Simulation summary

- damiaoite (PtIn₂), indium-site tungsten, substitution level 1/16: r2SCAN meta-GGA lattice constant a 6.385 Å, mean distance from the doped site to its 4 nearest neighbours 2.572 Å, change in volume per atom -0.870 %
- Sc₃Hf₃MnTe₂ (space group P6̄2m): DFT (PBEsol) lattice constant a 7.687 Å, lattice constant c 3.613 Å, density 8.806 g/cm³, mean distance to the nearest neighbour 2.788 Å, mean distance from Te to its 9 nearest neighbours 2.986 Å